Calculations on Co3Al2Si in P-3m1 with DFT (PBEsol) yield a magnetic moment of 0.2 μB per atom. With r2SCAN meta-GGA, we obtain for Fe14AlSn in Cmmm (+1% biaxial strain in the (010) plane) a magnetic moment of 2.3 μB per atom. With HISS, we obtain for hexagonal Co2Nb in P63/mmc, hexagonal (-0.8% biaxial strain parallel to (0001)) (remark: doubtful: the run may have ended in a false, metastable or unconverged electronic or spin state) a magnetic moment of 1.3 μB per atom. With DFT (PBEsol), we obtain for tetragonal Al5HfMn2 in I4/mmm, tetragonal a magnetic moment of 0.0 μB per atom. Calculations on rhombohedral Cd2In3MnS8 in R-3m, rhombohedral (in the Mg2In3MnS8 lattice) with HSE06 hybrid DFT yield a magnetic moment of 0.3 μB per atom. Calculations on rhombohedral Fe3Nb2Ni in R-3m, rhombohedral (parallel spin alignment) with PBEsol+SOC yield a magnetic moment of 0.5 μB per atom. With HISS, we obtain for tetragonal AsMnRu2 in P4/mmm, tetragonal (parallel spin alignment) a magnetic moment of 1.1 μB per atom. Calculations on orthorhombic MnSi6 in Cmcm, orthorhombic (in the MnAl6 lattice) with r2SCAN+rVV10 yield a magnetic moment of 0.4 μB per atom.